{"formula": "CuMgO2", "sg": "Cmmm", "xc": "r2SCAN+U", "formation energy per atom [eV atom⁻¹]": -1.9}
{"formula": "CaIrO3-type Fe2O3", "xc": "r2SCAN+U", "formation energy per atom [eV atom⁻¹]": -1.5, "expt.": "Fe2O3 (R-3c): formation enthalpy -824.2 kJ/mol"}